r2SCAN meta-GGA gives Y6ZnBi2 (P-62m) an energy of the cheapest swap of two unlike atoms of 1.07 eV.
r2SCAN meta-GGA predicts that a (331) slab of C15 Ir2Y (Fd-3m) has a surface energy of 2.12 J/m².
DD-r2SCANH with spin-orbit coupling gives Cd2Rb2O3 (P21/c) an excess of the least direct gap over the band gap by DD-r2SCANH of 0.00 eV.
r2SCAN meta-GGA gives Zn4KP3 (P4/mmm) an energy of formation of -0.40 eV per atom.
an optimally tuned hybrid with spin-orbit coupling gives ZrK2O3 (Pnma) a calculated band gap of 6.54 eV.
RPBE gives a (11-2) slab of CuHf4Si4 (C2/m) (remark: on (11−2), next to Hf and Si, at a higher saddle than the lowest, with the bond at 1.31 Å) a transition-state energy for splitting N2 in RPBE of 0.667 eV.
r2SCAN meta-GGA gives La2Pd4Cu3 (Cmce) a net moment of 0.00 μB per atom.
r2SCAN meta-GGA gives a (201) slab of IrMgSi (Pnma) a surface energy of 1.55 J/m².
DFT (PBEsol) gives Ni4Li3Ge2 (P-3m1) (compare: mixture) a volume in PBEsol of 11.23 Å³ per atom, a formation energy in PBEsol of -0.342 eV per atom and a largest moment on an atom in PBEsol of 0.00 μB.
r2SCAN+U predicts that Fe3Si2O8 (P21/c) has a net moment of 0.00 μB per atom.
r2SCAN meta-GGA predicts that Sc3SbTe2 (R-3m) has a bulk modulus of 68 GPa.
r2SCAN meta-GGA predicts that HfZr2Pt9 (P4/mmm) has an energy of formation of -1.12 eV per atom.
r2SCAN meta-GGA predicts that a (10-12) slab of Nb3Ge2 (P63/mcm) has a surface energy of 2.05 J/m².
r2SCAN meta-GGA gives Cr4V3 (R3m) an energy of formation of 0.03 eV per atom.
r2SCAN+rVV10 predicts that a (120) slab of MgCu2SiSe4 (Pmn21) has a surface energy of 0.40 J/m².
r2SCAN meta-GGA gives the (01-15) surface of LiMoN2 (R3m) an adsorption energy of H by r2SCAN of -0.46 eV, an adsorption energy of OH by r2SCAN of -1.078 eV and an adsorption energy of H less that of OH by r2SCAN of 0.62 eV.